## KLiHI [P4mm], +3% biaxial strain in the (100) plane, other dimensions held
PET-MAD-S 1.6 (machine-learned potential) results
energy relative to the unstrained cell: 6.016 meV/atom
mean in-plane stress, positive in tension: 1.076 GPa

## TlSe (thallium monoselenide) [P6₃/mmc], +1% biaxial strain in the (0001) plane
r²SCAN results
remark: doubtful
energy relative to the unstrained cell: 1.301 meV/atom

## Au [Fm-3m], +1.6% biaxial strain in the (001) plane
PET-OMAD-S (machine-learned potential) results
energy relative to the unstrained cell: 1.402 meV/atom
mean in-plane stress, positive in tension: 0.855 GPa

## h-boron nitride [P6₃/mmc], -2.4% uniaxial strain along [11-20]
LDA results
energy relative to the unstrained cell: 14.80 meV/atom
uniaxial stress, positive in tension: -22.29 GPa

## HfSSe [P3m1], -4.5% uniaxial strain along [0001], other dimensions held
MACE-MPA-0+D3(BJ) (machine-learned potential) results
energy relative to the unstrained cell: 8.536 meV/atom
uniaxial stress, positive in tension: -2.989 GPa

## Ti₂CaO₄ [Cmcm], +1.6% uniaxial strain along [010]
PET-OMat-S (machine-learned potential) results
energy relative to the unstrained cell: 1.899 meV/atom
uniaxial stress, positive in tension: 3.445 GPa

## stishovite (SiO2) [P42/mnm], +2.4% uniaxial strain along [110], other dimensions held
MACE-MPA-0 (machine-learned potential) results
energy relative to the unstrained cell: 7.749 meV/atom
uniaxial stress, positive in tension: 12.22 GPa

## ordered Ga₀.₂₅Al₀.₇₅As [P2/m], -1% biaxial strain in the (100) plane
SevenNet-l3i5 (machine-learned potential) results
energy relative to the unstrained cell: 0.895 meV/atom
mean in-plane stress, positive in tension: -0.757 GPa

## ordered AlAs₀.₅P₀.₅ [P-4m2], +3% uniaxial strain along [001]
GFN1-xTB (tight binding) results
energy relative to the unstrained cell: 3.692 meV/atom
uniaxial stress, positive in tension: 1.922 GPa

## ordered Hf₀.₅Ti₀.₅O₂ [C2/m], +0.8% biaxial strain in the (001) plane
GGA-PBEsol results
energy relative to the unstrained cell: 1.329 meV/atom
mean in-plane stress, positive in tension: 2.338 GPa

## delta′-niobium nitride, -3% biaxial strain in the (11-20) plane
PET-OMAD-S (machine-learned potential) results
energy relative to the unstrained cell: 33.16 meV/atom
mean in-plane stress, positive in tension: -17.16 GPa

## MoSeTe, two-dimensional structure, +1% biaxial strain in its plane
Stillinger-Weber (force field) results
energy relative to the unstrained cell: 2.447 meV/atom
mean in-plane stress, positive in tension: 1.123 N/m

## NbZrBaKO₆ [F-43m], +1.6% biaxial strain in the (001) plane
LDA results
energy relative to the unstrained cell: 8.341 meV/atom
mean in-plane stress, positive in tension: 6.274 GPa

## ordered K₀.₅Rb₀.₅YCdAs₂ [Cm], +3% biaxial strain in the (001) plane
PET-OMAD-S+D3(BJ) (machine-learned potential) results
energy relative to the unstrained cell: 10.81 meV/atom
mean in-plane stress, positive in tension: 2.170 GPa

## PtZrSi [Pnma], +2.25% biaxial strain in the (001) plane
GGA-PBEsol results
energy relative to the unstrained cell: 17.38 meV/atom
mean in-plane stress, positive in tension: 7.457 GPa

## rutile titanium dioxide, -1% uniaxial strain along [100]
GFN1-xTB (tight binding) results
energy relative to the unstrained cell: 0.403 meV/atom
uniaxial stress, positive in tension: -1.351 GPa

## AlGaInSb₃ [P3m1], -2% uniaxial strain along [1-100]
GGA-PBE results
energy relative to the unstrained cell: 2.409 meV/atom
uniaxial stress, positive in tension: -1.250 GPa

## cristobalite-type germanium dioxide [P4₁2₁2], +2% biaxial strain in the (001) plane, other dimensions held
MACE-MPA-0 (machine-learned potential) results
energy relative to the unstrained cell: 2.043 meV/atom
mean in-plane stress, positive in tension: 1.023 GPa

## Co2Ni2Cu [R3m], +1.5% biaxial strain in the (0001) plane, other dimensions held
PET-OMat-S (machine-learned potential) results
energy relative to the unstrained cell: 6.713 meV/atom
mean in-plane stress, positive in tension: 6.290 GPa

## Mo₂WSi₆ [C222], +2% uniaxial strain along [100]
GGA-PBE results
energy relative to the unstrained cell: 5.906 meV/atom
uniaxial stress, positive in tension: 6.729 GPa

## InIr [Pm-3m], +3% biaxial strain in the (001) plane, other dimensions held
PET-OMat-S (machine-learned potential) results
energy relative to the unstrained cell: 30.78 meV/atom
mean in-plane stress, positive in tension: 9.029 GPa

## ordered W₀.₅Mo₀.₅S₂ [P-6m2], +1.5% uniaxial strain along [0001]
LDA results
energy relative to the unstrained cell: 0.344 meV/atom
uniaxial stress, positive in tension: 0.701 GPa

## ZnMg₂O₃ [C2/m], -1.5% biaxial strain in the (001) plane
rigid-ion Morse (force field) results
energy relative to the unstrained cell: 4.850 meV/atom
mean in-plane stress, positive in tension: -5.644 GPa

## Ba2OI2 [Ibam], -2.25% biaxial strain in the (001) plane, other dimensions held
GGA-PBE results
energy relative to the unstrained cell: 6.998 meV/atom
mean in-plane stress, positive in tension: -1.334 GPa

## Al₃YO₆ [C2/m], -1.5% biaxial strain in the (001) plane
MACE-MPA-0 (machine-learned potential) results
energy relative to the unstrained cell: 5.529 meV/atom
mean in-plane stress, positive in tension: -5.137 GPa

## Li₃PO₄ (lithium phosphate) [Pnma], -3% biaxial strain in the (001) plane
MACE-MPA-0 (machine-learned potential) results
energy relative to the unstrained cell: 9.236 meV/atom
mean in-plane stress, positive in tension: -5.037 GPa

## ReNbS2Te2, sheet, +2.4% biaxial strain in its plane
GGA-PBEsol results
energy relative to the unstrained cell: 13.68 meV/atom
mean in-plane stress, positive in tension: 2.881 N/m

## ordered SrHf₀.₅Ti₀.₅O₃ [P4/mmm], -0.5% biaxial strain in the (100) plane
GGA-PBEsol results
energy relative to the unstrained cell: 0.818 meV/atom
mean in-plane stress, positive in tension: -1.820 GPa

## RbLaS2 [R-3m], +2% biaxial strain in the (0001) plane
WC results
energy relative to the unstrained cell: 5.684 meV/atom
mean in-plane stress, positive in tension: 1.650 GPa

## ordered In₀.₇₅Ga₀.₂₅Te₀.₅Se₀.₅ [P3m1], +1.5% biaxial strain in the (0001) plane
PET-OMAD-S+D3(BJ) (machine-learned potential) results
energy relative to the unstrained cell: 3.056 meV/atom
mean in-plane stress, positive in tension: 1.088 GPa

## ordered ZnSe₀.₄Te₀.₆ [R3m], +2% biaxial strain in the (10-10) plane
Stillinger-Weber (force field) results
energy relative to the unstrained cell: 6.843 meV/atom
mean in-plane stress, positive in tension: 2.049 GPa

## TaNb5AsP5 [Cm], +0.75% biaxial strain in the (010) plane
GGA-PBEsol results
energy relative to the unstrained cell: 1.704 meV/atom
mean in-plane stress, positive in tension: 2.400 GPa